{"compound": "AsF6K(001) surface", "space_group": "#12", "system": "12.6 Å thick film", "method": "DFT-PBEsol", "ionisation energy [eV]": 9.6}
{"compound": "Sn4Ge4Se5Te3", "space_group": "Pm", "system": "sheet, 2 layers", "method": "rev-vdW-DF2", "remark": "doubtful", "ionisation energy [eV]": 4.4}
{"compound": "GeSi5(010) surface", "space_group": "#11", "system": "3.9-Å-thick slab passivated with hydrogen", "method": "mBEEF", "ionisation energy [eV]": 5.5}
{"compound": "O6Pt2Sn", "system": "neutral vacant O site (next to 3 Pt) in a sheet, supercell size: 27 atoms", "method": "DFT-PBEsol", "ionisation energy [eV]": 6.9}
{"compound": "F6ReZn(11-20) surface", "space_group": "#148", "system": "10.3 Å thick film", "method": "HISS", "ionisation energy [eV]": 8.1}
{"compound": "GaO4Ta(001) surface", "space_group": "#12", "system": "12.8 Å thick film", "method": "SOGGA", "ionisation energy [eV]": 6.9}
{"compound": "Br3Rh", "space_group": "#12", "system": "2D sheet, number of layers: 2", "method": "HISS", "ionisation energy [eV]": 7.7}
{"compound": "MgSiTe4Tl2(100) surface", "space_group": "#121", "system": "8.3 Å thick film", "method": "DFT-HSE06", "ionisation energy [eV]": 5.9}
{"compound": "SeZn(010) surface", "space_group": "#59", "system": "12.3 Å thick film", "method": "r2SCAN+D3(BJ)", "ionisation energy [eV]": 5.9, "measured": "SeZn (phase not stated): ionisation energy 6.82 eV (photothreshold)"}
{"compound": "MgSn4Te5(11-20) surface", "space_group": "#166", "system": "8.8 Å thick film", "method": "DFT-HSE06", "ionisation energy [eV]": 5.1}
{"compound": "MgCd3SSe3", "space_group": "Cm", "system": "(010) surface, 10.6 Å film", "method": "DFT-r2SCAN", "ionisation energy [eV]": 6.2}
{"compound": "ordered Zr0.5Ti0.5I2", "system": "Nb at the Zr position in a sheet, 1/6 substitution", "method": "DFT-HSE06", "remark": "doubtful", "ionisation energy [eV]": 4.4}